1. cristobalite-like GeSe2 (I-42d), Pd replacing Ge (Pd_{Ge}): HSE distance from the Pd atom to its nearest neighbour, Se (charge -2) 2.45 Å, displacement of the Pd atom from the lattice site (charge -2) 0.03 Å, distance from the Pd atom to its nearest neighbour, Se (charge -3) 2.44 Å, displacement of the Pd atom from the lattice site (charge -3) 0.63 Å